Simulation summary

Compound & Symmetry & Method & Remark & Result \\
\hline
TiSi4C5 & P3m1 & DFT-r2SCAN & - & harmonic mean of the directional hole effective masses 0.711 m₀ \\
trigonal BeZn$_5$Se$_6$ & P3m1, #156 & DFT-r2SCAN & - & harmonic mean of the directional hole effective masses 0.372 m₀ \\
rhombohedral scandium(III) selenide (Sc$_2$Se$_3$) & R$\bar{3}$c, #167 & DFT-r2SCAN & - & harmonic mean of the directional hole effective masses 0.339 m₀; Hill shear modulus 33.24 GPa; VRH Young's modulus 86.42 GPa; elastic stiffness c11 109.8 GPa; elastic stiffness c12 50.82 GPa \\
ScGaAl2N4 & P2/m & DFT-PBEsol & - & harmonic mean of the directional hole effective masses 0.512 m₀; Hill shear modulus 164.6 GPa; VRH Young's modulus 401.1 GPa; Poisson's ratio (Voigt–Reuss–Hill average) 0.218; v$_L$ (polycrystal) 9.556 km s⁻¹ \\
monoclinic PbSbO$_2$F & P2$_1$/m, #11 & rVV10 & doubtful & harmonic mean of the directional hole effective masses 1.564 m₀ \\
triclinic Ra$_3$Sr$_3$Te$_2$O$_4$ & P$\bar{1}$, #2 & DFT-PBEsol & doubtful & harmonic mean of the directional hole effective masses 0.612 m₀ \\
triclinic Cu$_2$Al$_2$Te$_2$SeS & P1, #1 & DFT-PBEsol & - & harmonic mean of the directional hole effective masses 0.306 m₀; Hill shear modulus 28.76 GPa; VRH Young's modulus 75.64 GPa; ω$_{max}$(Γ) of the simulation cell 392.2 cm^-1; enthalpy of mixing ΔH$_{mix}$ from the C2 end members Cu$_2$Al$_2$SeS$_3$ and Cu$_2$Al$_2$Te$_3$Se 15.77 meV per atom; Poisson's ratio (Voigt–Reuss–Hill average) 0.315 \\
rhombohedral YAuSe$_2$ & R$\bar{3}$m, #166 & DFT-PBEsol & - & harmonic mean of the directional hole effective masses 0.386 m₀; Hill shear modulus 7.11 GPa; VRH Young's modulus 20.37 GPa; elastic stiffness c11 53.12 GPa; elastic stiffness c12 28.64 GPa \\
rhombohedral Mg$_3$InAlS$_6$ & R3m, #160 & DFT (LDA) & - & harmonic mean of the directional hole effective masses 0.626 m₀ \\
BaCu2HfSe4 & I222 & BLYP & - & harmonic mean of the directional hole effective masses 0.600 m₀ \\
monoclinic calcium metaplumbate (CaPbO$_3$) & C2/m, #12 & DFT-r2SCAN & - & harmonic mean of the directional hole effective masses 2.211 m₀ \\
monoclinic HgCd$_2$STe$_2$ & C2, #5 & TASK & - & harmonic mean of the directional hole effective masses 0.476 m₀ \\
orthorhombic MgHgS$_2$ & Pmn2$_1$, #31 & r²SCAN-L & - & harmonic mean of the directional hole effective masses 0.991 m₀ \\
YMoN3 & Ama2 & GLLB-SC & - & harmonic mean of the directional hole effective masses 0.907 m₀ \\
Al7N3Sb4 & R3 & AM05 & - & harmonic mean of the directional hole effective masses 0.859 m₀ \\
monoclinic BaSrH$_3$Br & C2/m, #12 & DFT-PBEsol & - & harmonic mean of the directional hole effective masses 0.311 m₀; Hill shear modulus 20.90 GPa; VRH Young's modulus 52.51 GPa; ω$_{max}$(Γ) of the simulation cell 992.9 cm^-1; enthalpy of mixing ΔH$_{mix}$ from the P$\bar{3}$m1 end members Ba$_2$H$_3$Br and Sr$_2$H$_3$Br 5.354 meV per atom; Poisson's ratio (Voigt–Reuss–Hill average) 0.256 \\
trigonal AlGa$_3$Se$_4$F$_4$ & P3m1, #156 & HSE06+D3(BJ) & doubtful & harmonic mean of the directional hole effective masses 0.440 m₀ \\
orthorhombic Ga$_5$P$_2$As$_3$ & Imm2, #44 & DFT-r2SCAN & - & harmonic mean of the directional hole effective masses 0.198 m₀ \\
rhombohedral Pb$_3$Ta$_2$O$_8$ & R$\bar{3}$m, #166 & DFT-PBEsol & - & harmonic mean of the directional hole effective masses 0.914 m₀ \\
trigonal GaAl$_5$P$_3$As$_3$ & P3m1, #156 & DFT-r2SCAN & - & harmonic mean of the directional hole effective masses 0.295 m₀ \\
trigonal RbSnInCl$_6$ & P312, #149 & DFT-HSE06 & doubtful & harmonic mean of the directional hole effective masses 6.850 m₀ \\
cubic yttrium disilicate (Y$_2$Si$_2$O$_7$) & Fd$\bar{3}$m, #227 & r²SCAN+rVV10 & - & harmonic mean of the directional hole effective masses 1.476 m₀ \\
Al7As2Sb5 & R3m & rVV10 & - & harmonic mean of the directional hole effective masses 0.193 m₀ \\
cubic LiYPtSi & F$\bar{4}$3m, #216 & TASK & - & harmonic mean of the directional hole effective masses 0.229 m₀ \\